First-principles data

r²SCAN on HSE06 geometries predicts that a vacancy of B next to a vacancy of N in BN (F-43m) (charge +2, spin 1, about C3v symmetry, nucleus: N with 3 B at 1.52 to 1.53 Å, with the most spin, mean of 3 alike) has a ¹⁴N NQCC of 1.69 MHz and a Voronoi spin population of the atom of 0.526 electrons.
r²SCAN on HSE06 geometries predicts that Sn on Si's site in β-Si3N4 (P63/m) (charge -1, spin 1/2, about Cs symmetry, nucleus: N with 3 Si at 1.74 to 1.77 Å, 3.03 Å from the atom with the most spin) (remark: this charge is never the stable one) has a ¹⁴N NQCC of -2.43 MHz and a Voronoi spin population of the atom of 0.046 electrons.
r²SCAN on HSE06 geometries gives the Al_Si–Va_N complex in sinoite (Si2N2O) (charge +1, spin 1/2, about C1 symmetry, nucleus: N with 3 Si at 1.69 to 1.75 Å, 3.23 Å from the atom with the most spin) (remark: this charge is never the stable one; not fully relaxed) a ¹⁴N NQCC of -1.69 MHz and a Voronoi spin population of the atom of 0.088 electrons.
r²SCAN on HSE06 geometries gives the O_N–Va_Al complex in AlN (charge +1, spin 3/2, about Cs symmetry, nucleus: N with 3 Al at 1.88 to 1.90 Å, with the most spin, mean of 3 alike) (remark: a state with opposed spins is lower; the ground state is unsure) a ¹⁴N NQCC of 5.59 MHz and a Voronoi spin population of the atom of 0.832 electrons.
r²SCAN on HSE06 geometries predicts that the point defect Ga_N in GaN (charge +2, spin 1, about C3v symmetry, nucleus: N with 4 Ga at 1.92 to 1.96 Å, 3.3 Å from the atom with the most spin, mean of 3 alike) has a ¹⁴N NQCC of -0.47 MHz and a Voronoi spin population of the atom of 0.037 electrons.